Q: What does r²SCAN give for Ni4P3 (P4/mmm)?
A: The crystallographic density Dx is 5.63 g/cm3, the cohesive energy Ec is 4.57 eV atom⁻¹ and the Fermi-level density of states is 0.631 per eV per atom.

Task: estimate the r²SCAN result for the (201) surface of SrLa2Al3O9 (P4/mmm).
Answer: workfunction 5.10 eV